Simulation summary

amorphous As0.13Se0.58S0.29
functional: r2SCAN+rVV10
remark: a learned potential made the glass; this method failed its lab check; its conductivities tend to be low
Allen-Feldman thermal conductivity at 300 K: 0.130 W/(m K)
thermal diffusivity at 300 K: 0.101 mm²/s

amorphous La0.64Ti0.36O1.68
functional: r2SCAN+rVV10
remark: a learned potential made the glass
mean Born charge (La): 4.23 e
mean Born charge (O): -2.54 e
mean Born charge (Ti): 4.31 e